{"formula": "clean Ru(0001) surface", "case": "band of the antisymmetric deformation of CH3 bonded to N (mixed with the umbrella of CH3 bonded to N; the higher in wavenumber of 2 such; 2 modes per cell) at the reacting site before the step NMe2* + H* → HNMe2 (earlier: HNMe2 dissociates at a bond to H), in-plane cell area of 1.0 nm²", "xc": "GGA-PBEsol", "remark": "not checked against measurements", "infrared intensity (per cell, field normal to the surface) [km/mol]": 2.4}
{"formula": "interstitial F in a TiN(001)/a-Ta2O5/TiN(001) stack with an excess of 5.2 O per nm²", "case": "2.0 Å from the outermost atomic plane of the electrode at interface 1, 8.6×10¹³ cm⁻²", "xc": "LAK", "remark": "one site in one model; only its sign was checked against measurements", "shift of the electron barrier (positive if the effective work function rises) [eV]": 0.17}
{"formula": "1T-SnS2-monolayer-supported Pd4 cluster", "case": "most stable structure located, not reacted with the substrate", "xc": "GGA-PBEsol", "remark": "the same calculation in r2SCAN+rVV10 missed its lab check; rests on an intact structure that is metastable against reacting with the surface; the flat form isn't level", "binding energy per atom against isolated adatoms (positive if bound) [eV]": -0.28, "energy to detach one atom as an isolated adatom [eV]": -0.25, "energy per atom relative to the bulk metal [eV]": 0.84, "binding energy per atom against free atoms (positive if bound) [eV]": 3.60, "energy to split into adsorbed clusters of 2 and 2 atoms [eV]": 0.17}
{"formula": "hydroxylated α-cristobalite SiO2(101) (single silanols, 4.9 OH/nm²)", "case": "reaction Al-O-H* + InMe3 → Al-O-InMe2* + CH4 (next cycle's ligand exchange; following O-H* + AlMe3 → O-AlMe2* + CH4 and then O-AlMe2* + H2O → O-AlMe(OH)* + CH4 and then O-AlMe(OH)* + H2O → O-Al(OH)2* + CH4; the grafted Al is bonded to one O and one OH of the surface), in-plane supercell area of 1.63 nm²", "xc": "transition-state theory on RPBE//r2SCAN+rVV10", "remark": "r2SCAN+rVV10 missed its lab check on barriers; the reference surface relaxed to a lower form; the starting fragment isn't quite the equation's", "log10 of the rate constant of crossing the barrier in s⁻¹ (from the adsorbed state, 100 °C)": 8.1, "log10 of the rate constant of crossing the barrier in s⁻¹ (from the adsorbed state, 200 °C)": 9.1, "log10 of the rate constant of crossing the barrier in s⁻¹ (from the adsorbed state, 300 °C)": 9.8, "log10 of the rate constant of crossing the barrier in s⁻¹ (from the adsorbed state, 400 °C)": 10.2}
{"formula": "single Ni adatom at an A step (with a square microfacet) of Mg(0001)", "xc": "RPBE", "remark": "the same calculation in r2SCAN+rVV10 missed its lab check on metal adatoms; the adatom is metastable, as it's lower once it enters or rearranges the surface", "adsorption energy at the step's foot, from the free atom (negative if bound) [eV]": -3.624}
{"formula": "interstitially incorporated Ag in amorphous InGaZnO4", "case": "defect charge +1, ensemble average over cells", "xc": "HSE06 on r2SCAN geometries", "remark": "not checked against measurements; a learned potential made the glass", "barrier to migrate 10 Å from its lowest site [eV]": 2.00}
{"formula": "clean GaN(10-10) slab", "case": "etch step *GaCl + Cl2(g) → *GaCl-Cl + Cl (on 1 N), where Cl is shared with Ga (Cl2 splitting its Cl-Cl bond; once the site has reacted with 1 Cl2), surface area of 0.99 nm² per cell", "xc": "ωB97M-V//r2SCAN+rVV10", "remark": "not checked against measurements; a barrierless path may exist; a higher saddle may lie on the way; a lower path may exist; the saddle covers only a later part of the step", "activation barrier (from the start of the path) [eV]": 0.60, "transition-state energy (relative to the separated reactants) [eV]": -2.36}
{"formula": "short-circuited Ag/PbZr0.5Ti0.5O3/Ag heterostructure (tetragonal P4mm film, all layers (001)-oriented)", "case": "16 cation planes thick, ending in (Zr,Ti)O2 below and PbO above, ordered alloy, fcc Ag strained to fit the film, single domain, polarized toward the top interface", "xc": "LDA on r2SCAN+rVV10 geometries", "remark": "the same calculation in HSE06 missed its lab check; sensitive to the k-mesh", "electron barrier (interface that the polarization points away from) [eV]": 1.70, "electron barrier (interface that the polarization points toward) [eV]": 1.02, "hole barrier (interface that the polarization points away from) [eV]": 0.65, "hole barrier (interface that the polarization points toward) [eV]": 1.33}
{"formula": "rhombohedral YOF", "case": "N(O) defect", "xc": "G₀W₀@r2SCAN + r2SCAN relaxation energies", "remark": "the host's gap may be too narrow; not converged with the cell's size; not checked against measurements", "transition level above valence band (0/-1) [eV]": 2.97}
{"formula": "B in place of one Ni atom 2.0 Å below the ferromagnetic Ni(111) surface", "xc": "BEEF-vdW on rescaled rev-vdW-DF2 geometries", "remark": "the same calculation in rev-vdW-DF2 missed its lab check on pure metals", "substitution energy (B taken from gaseous BH3 minus 3/2 H2, Ni returned to ferromagnetic solid Ni) [eV]": -0.20, "segregation energy (from the like site 4.0 Å deep, negative if this site is favored) [eV]": -0.14}
{"formula": "surface-hydroxylated m-HfO2(001) (7.6 OH_br/nm²)", "case": "surface Hf atom (bonded to 6 O, and to F of the adsorbate; 1.0 Å below the adsorbate-free surface's top heavy atom) beside reacted ClF3 (split into ClF2 (on Hf and O) and F (on Hf)), coverage = 0.95/nm2", "xc": "r2SCAN ΔSCF on r2SCAN+rVV10 geometries", "remark": "its lab check passed, but had no case like this; other products may be lower; less sure for a transition metal in a compound", "core-level Hf 4f7/2 binding-energy shift (relative to the substrate's own line) [eV]": -0.15, "initial-state part of the Hf 4f7/2 shift (relative to the substrate's own line) [eV]": -0.48, "final-state (screening) part of the Hf 4f7/2 shift (relative to the substrate's own line) [eV]": 0.33}
{"formula": "InGaZnO4 in the amorphous phase", "case": "In atom (neighbours O at 2.09, 2.15, 2.17, 2.17 and 2.20 Å; nearest metal Ga at 2.93 Å; 2.76 Å from the defect) at an O vacancy with one H 2.5 Å away (charge 0; as H on metal; the missing O was bonded to 2 In and 2 Zn; the metals nearest to the vacant site are In at 2.3 Å, Zn at 2.4 Å, Zn at 2.4 Å, In at 2.8 Å and Zn at 2.9 Å)", "xc": "LAK on r2SCAN geometries", "remark": "not checked against measurements; a learned potential made the glass; it may ionize in a larger cell; the isotropic part lacks core polarization; this form is never the stable one in HSE06", "isotropic ¹¹⁵In hyperfine coupling [MHz]": 202, "principal ¹¹⁵In hyperfine value (smallest in size) [MHz]": 199, "principal ¹¹⁵In hyperfine value (middle in size) [MHz]": 200, "principal ¹¹⁵In hyperfine value (largest in size) [MHz]": 208}